crystal	space group	system	method	remark	result
a free-standing (001) film of 6 cation layers cut from polar orthorhombic (Pca21) HfO2	-	polar axis c, with 1 H2O taken up on each face per 26 Å² cell, faces named by its polarization as cut	r2SCAN+rVV10	not checked against measurements; the film left that phase as it relaxed, and what it became depends on the search	mean bond length in cation layer 1 (counted from the polarization's positive face) 2.091 Å; mean bond length in cation layer 2 (counted from the polarization's positive face) 2.109 Å; mean bond length in cation layer 3 (counted from the polarization's positive face) 2.111 Å; mean bond length in cation layer 4 (counted from the polarization's positive face) 2.111 Å; mean bond length in cation layer 5 (counted from the polarization's positive face) 2.109 Å; mean bond length in cation layer 6 (counted from the polarization's positive face) 2.092 Å
dissociative electron attachment to gas-phase MgClI yielding I⁻ and MgCl	-	-	r2SCAN-D4//ωB97X-D3(BJ)	not checked against measurements	thermochemical threshold energy at 0 K 0.35 eV
gaseous SrCl	-	name: strontium monochloride	ωB97M-V//ωB97X-D3(BJ)	-	Sr 5s share of the orbital emptied by vertical ionization 86 %; share of the orbital emptied by vertical ionization that lies outside the free atoms' occupied shells 10 %; root-mean-square radius of the orbital emptied by vertical ionization 2.4 Å
aluminum interstitial in amorphous Ir45Ta55	-	atom relaxed after insertion at the largest voids, unweighted mean over sites	RPBE on r2SCAN geometries	the same calculation in r2SCAN missed its lab check; a learned potential made the glass; single hops understate the barrier to diffusion	barrier of the easiest single hop 1.39 eV
initially clean Pt(111) after adsorption of 7.5 Br atoms per nm²	-	0.80 nm² supercell	r2SCAN+rVV10	a rebuilt layer, which a real surface needn't reach; r2SCAN+rVV10's magnetism here may be an artefact	mean Bader charge before the modification (surface Pt bonded to 1 Br of the added atoms) -0.05 e; mean Bader charge after the modification (surface Pt bonded to 1 Br of the added atoms) 0.06 e; mean length of the intact back bonds to Pt before the modification (surface Pt bonded to 1 Br of the added atoms) 2.783 Å; mean length of the intact back bonds to Pt after the modification (surface Pt bonded to 1 Br of the added atoms) 2.771 Å
wurtzite GaN	-	N_Ga defect, charge state +2	r2SCAN	such values missed their lab check	initial-state N 1s binding-energy shift from the perfect crystal (one atom 0.0 Å from the defect's centre) 7.61 eV; initial-state N 1s binding-energy shift from the perfect crystal (one atom 1.3 Å from the defect's centre) 2.86 eV; initial-state N 1s binding-energy shift from the perfect crystal (mean over 2 atoms 1.4 Å from the defect's centre) 2.77 eV; initial-state N 1s binding-energy shift from the perfect crystal (one atom 2.7 Å from the defect's centre) -0.78 eV; initial-state N 1s binding-energy shift from the perfect crystal (one atom 3.2 Å from the defect's centre) 0.80 eV; initial-state N 1s binding-energy shift from the perfect crystal (mean over 2 atoms 3.3 Å from the defect's centre) 0.88 eV
isolated neutral Ru–Hg diatomic system	-	lowest state found, a positive value means Hg is the positive end of the dipole	scalar-relativistic r2SCAN	-	dipole moment (0.4 Å apart) 0.27 D; dipole moment (0.45 Å apart) -2.03 D; dipole moment (0.5 Å apart) -5.12 D; dipole moment (0.6 Å apart) -5.49 D; dipole moment (0.7 Å apart) -4.44 D; dipole moment (0.8 Å apart) -4.25 D
reaction Ru(acac)2(CO)2(g) + 18 H2O(g) → Ru(s) + 12 CO2(g) + 25 H2(g)	-	acac: acetylacetonate	CCSD(T) with measured sublimation enthalpies	-	reaction enthalpy at 298 K 8.11 eV
Ge-H bond cleavage in Ge(GeH3)2(SiH3)-H (SiGe cluster model) by aqueous HF	-	direct mechanism with no adduct intermediate, 3 additional explicit waters, etchant concentration 1 mol/L	ωB97M-V/C-PCM//B3LYP-D4	this method missed its lab check	Gibbs energy of the reactant complex relative to the separated reactants (25 °C) 44.4 kJ/mol; Gibbs energy of the transition state relative to the separated reactants (Ge-F forms, Ge-H breaks and H transfer, 25 °C) 172.6 kJ/mol; Gibbs energy of the product complex relative to the separated reactants (25 °C) 38.8 kJ/mol
β-ZrF4(100) slab with one ZrF4 unit added	-	ligand transfer F* + Hhfac → hfac* + HF, which hands hfac to the added Zr atom (originally bonded to 6 F), 1.54 nm² supercell	r2SCAN+rVV10	this method missed its lab check on barriers; a lower path may exist; the saddle may be that of another motion	activation barrier (from the adsorbed state) 1.03 eV; transition-state energy (relative to the separated reactants) -0.16 eV; reverse barrier (from the adsorbed products) 0.03 eV
anatase (TiO2)	-	Va_Ti–Va_O center, q = -1, S = 1/2, approximate Cs symmetry	r2SCAN on HSE06 geometries	this charge is never the stable one	net spin on all the O atoms 1.07 electrons; net spin on all the Ti atoms -0.07 electrons
β-Si3N4	-	H_i–Va_N center, charge +2, on the N site with 3 Si at 1.73 Å, atom: N with 3 Si at 1.66 to 1.77 Å, 2.8 Å from the defect	r2SCAN	-	Bader charge of N (ground state) -2.29 e; change in the Bader charge of N (from the perfect crystal) 0.02 e
SiH2CH3* → SiHCH3* + H* on Co/Si-terminated CoSi2(110)	-	-	rev-vdW-DF2	-	Si-H distance in the transition state (breaking bond) 2.31 Å; magnitude of the transition state's imaginary frequency (rigid slab) 414 cm-1; net Bader charge on the adsorbate in the transition state 0.09 e; zero-point correction to the forward barrier -0.07 eV
a Zn vacancy with added H near the interface of amorphous Al2O3 on amorphous InGaZn4O7	-	2.4 Å into the amorphous InGaZn4O7 from interface 1	r2SCAN	one site in one model; this method missed its lab check	O-H bond length (charge state -1) 0.975 Å; harmonic O-H stretch wavenumber (charge state -1) 3563 cm-1; anharmonic O-H stretch wavenumber (charge state -1) 3352 cm-1; harmonic O-D stretch wavenumber (charge state -1) 2594 cm-1; anharmonic O-D stretch wavenumber (charge state -1) 2482 cm-1
the reaction CH3CCH2* → CH2CCH2* + H* on Ni-terminated δ-Ni2Si(100) (axes b < a < c)	-	-	harmonic transition-state theory on optB88-vdW//rev-vdW-DF2	the same calculation in rev-vdW-DF2 missed its lab check on barriers	log10 of the forward rate constant in s⁻¹ (200 °C) 4.0; log10 of the forward rate constant in s⁻¹ (300 °C) 5.6; log10 of the forward rate constant in s⁻¹ (400 °C) 6.7; log10 of the backward rate constant in s⁻¹ (300 °C, per site at unit coverages) 8.5
W	No. 229	suspended 1.01 nm diameter [100]-oriented nanowire, 16 atoms per unit cell	RPBE on rescaled r2SCAN geometries	this method missed its lab check on elements' work functions	work function 4.01 eV
Si(001)-(2×1) with spectator H adatoms and a single As atom in the closest equivalent top-layer site without a direct bond to the reaction site	-	reaction Ge2H6(g) → GeH3* + GeH3* (dissociative adsorption) at the two atoms of one dimer (bare Si and bare Si), no H on As, 2.36 nm² surface cell	r2SCAN+rVV10	-	length of the new Ge-Si bond in the product (shorter of two) 2.37 Å; length of the new Ge-Si bond in the product (longer of two) 2.38 Å
gas-phase dissociative attachment (e + CF3CHFCHF2 → CF3⁻ + CHF2CHF)	-	parent molecule: 1,1,1,2,3,3-hexafluoropropane	PBE0-D3(BJ)//ωB97X-D3(BJ)	not checked against measurements	thermochemical threshold energy at 0 K 2.29 eV
gas-phase DEA channel Al(AsH3) + e⁻ → Al⁻ + AsH3	-	-	r2SCAN-D4//ωB97X-D3(BJ)	not checked against measurements	thermochemical threshold energy at 0 K -0.26 eV
otherwise hydrogen-passivated Si(001)(2×1) with one carbon atom incorporated as the first atom's intradimer neighbour	-	reaction Cl* + H* → HCl(g) (recombinative desorption) at neighbouring atoms of two dimers in one row (Si-Cl and Si-H), 2.36 nm² supercell	r2SCAN+rVV10	a state with two lone dangling bonds may have a lower, spin-polarized form	zero-point correction to the reaction energy (to the separated products) -0.08 eV
SiI2OCH(CH2N(CH3)2)(CH3)* → dmap* + SiI2* on Si-terminated NiSi2(111)	-	dmap: 1-dimethylamino-2-propoxide	harmonic transition-state theory on rev-vdW-DF2	this method missed its lab check on barriers; the saddle has no imaginary mode on a rigid slab; a reactant or product has no intact minimum	log10 of the forward rate constant in s⁻¹ (200 °C) 5.5; log10 of the forward rate constant in s⁻¹ (300 °C) 6.7; log10 of the forward rate constant in s⁻¹ (400 °C) 7.6
adsorbate-free rutile SnO2(110)	-	etch step CH3Cl(g) → CH3 (on 1 O) + Cl (on 1 Sn) (CH3Cl breaking its C-Cl bond), cell area 1.29 nm²	rev-vdW-DF2//r2SCAN+rVV10	not checked against measurements; sensitive to the slab's thickness	adsorption energy before reaction (negative if bound) -0.85 eV; reaction energy (from the separated reactants to the product) -1.87 eV
V_O + F near the interface of a-Al2O3 on a-In3GaZn2O8	-	in the amorphous In3GaZn2O8, 6.7 Å away from interface 2	HISS	one site in one model; the defect moves or rebonds away from this site; a lower structure may be missing; not checked against measurements	binding energy (positive if bound) relative to a free F atom (Fermi level at the VBM of amorphous In3GaZn2O8) 0.54 eV; binding energy (positive if bound) relative to a free F atom (Fermi level at mid-gap of amorphous In3GaZn2O8) 2.13 eV; binding energy (positive if bound) relative to a free F atom (Fermi level at the CBM of amorphous In3GaZn2O8) 3.72 eV
a-SiO2 with an OH site density of 4.1 sites/nm²	-	tetrakis(dimethylamido)hafnium adsorbed on a full inhibitor layer of 2,2,6,6-tetramethyl-3,5-heptanedione (enol) (bound by Hthd + OH* → C11H19O2* + H2O; 1.4 per nm²), less one molecule per cell,, surface cell area 1.45 nm²	transition-state theory on ωB97M-V//r2SCAN+rVV10	not checked against measurements; one patch of a glass that a learned potential made; the slab has a lower form; with estimated vibrations	Arrhenius activation energy of molecular desorption (250 °C) 1.19 eV; log10 of the rate constant of molecular desorption in s⁻¹ (150 °C) 8.1; log10 of the rate constant of molecular desorption in s⁻¹ (250 °C) 10.8; log10 of the rate constant of molecular desorption in s⁻¹ (350 °C) 12.6